Computed values

crystal	system	method	remark	result
α-cristobalite SiO2(101) with 4.9 single silanols per nm²	reaction O-Ta(NMe2)3(OH)* + H2O → O-Ta(NMe2)2(OH)2* + HNMe2 (co-reactant's ligand exchange; following O-H* + Ta(NMe2)5 → O-Ta(NMe2)4* + HNMe2 and then O-Ta(NMe2)4* + H2O → O-Ta(NMe2)3(OH)* + HNMe2; the grafted Ta is bonded to one O of the surface), 1.63 nm² cell	HSE06-D3(BJ)//r2SCAN+rVV10	not checked against measurements	E_ads before reaction (negative = bound) -0.92 eV; reaction energy after byproduct desorption, relative to the separated reactants -0.47 eV; relative energy of the adsorbed product state before desorption (separated reactants = 0) -1.46 eV; desorption energy of the gas-phase product 0.98 eV
(2×1)-reconstructed Ge(100) surface with each dimer atom capped by a single Br	etch step (*Ge)2GeBr2 + HCl(g) → (*Ge)GeBr2Cl + *GeH (HCl breaking the Ge-Ge back bond; once the site has reacted with 1 Br2), lateral cell size: 1.28 nm²	r2SCAN+rVV10	not checked against measurements; includes the strain of a crowded layer; one ligand starts as a bridge to another atom	E_ads of the reactant (negative if bound) -0.20 eV